First-principles data

YCo2BGe (I4mm, #107) was studied in PBEsol, where its elastic constant C33 equals 158.1 GPa, its elastic constant C44 equals 123.2 GPa, its Drude plasma energy (mean over directions) equals 4.611 eV, its Drude plasma energy (in the basal plane) equals 3.618 eV, its Drude plasma energy (along c) equals 6.132 eV and its resistivity times mean free path, ρλ (mean over directions) equals 11.61 10⁻¹⁶ Ω m².
Experimentally, unstrained SiO2 (quartz, P3121) has a band gap of 9.0 eV (approximate). Within HSE06, alpha-quartz SiO2 (+1% uniaxial strain along [0001]) is found to have a computed band gap of 7.79 eV.
Within r2SCAN, K2HgSiSe4 (I-42m, #121) (+1.2% uniaxial strain along [001]) is found to have an energy relative to the unstrained cell of 0.900 meV/atom and a uniaxial stress, positive in tension of 0.869 GPa.
Within r2SCAN, NbRuC (P3m1, #156) (remark: doubtful) is found to have a phonon-limited resistivity at 300 K of 91.8 μΩ cm.